Within LDA, wurtzite Al0.75Sc0.25N with In on 4.17% of the cation sites (stress-free, one quasi-random Al34Sc12In2N48 cell) (remark: not checked against measurements) is found to have a lattice constant a of 3.214 angstrom and a unit-cell dimension along the c axis of 4.991 angstrom.